{"compound": "a-Zn0.42Ge0.3W0.2In0.08O1.74", "method": "r2SCAN+rVV10", "remark": "a learned potential made the glass", "Cahill-Pohl minimum thermal conductivity at 300 K [W/(m K)]": 0.76, "Cahill-Pohl minimum thermal conductivity at high temperature [W/(m K)]": 0.81, "longitudinal speed of sound [km/s]": 3.96, "transverse speed of sound [km/s]": 2.14}
{"compound": "amorphous Si70Al30 oxynitride with 32% N", "method": "r2SCAN+rVV10", "remark": "a learned potential made the glass", "Cahill-Pohl minimum thermal conductivity at 300 K [W/(m K)]": 1.4, "Cahill-Pohl minimum thermal conductivity at high temperature [W/(m K)]": 1.8, "longitudinal speed of sound [km/s]": 7.90, "transverse speed of sound [km/s]": 4.52}
{"compound": "amorphous Si57Sr24Al19 oxide", "method": "r2SCAN+rVV10", "remark": "a learned potential made the glass", "Cahill-Pohl minimum thermal conductivity at 300 K [W/(m K)]": 0.94, "Cahill-Pohl minimum thermal conductivity at high temperature [W/(m K)]": 1.1, "longitudinal speed of sound [km/s]": 5.26, "transverse speed of sound [km/s]": 2.97}
{"compound": "a-Si0.57Sr0.22Zr0.15Al0.06O1.75", "method": "r2SCAN+rVV10", "remark": "a learned potential made the glass", "Cahill-Pohl minimum thermal conductivity at 300 K [W/(m K)]": 0.90, "Cahill-Pohl minimum thermal conductivity at high temperature [W/(m K)]": 1.0, "longitudinal speed of sound [km/s]": 5.03, "transverse speed of sound [km/s]": 2.78}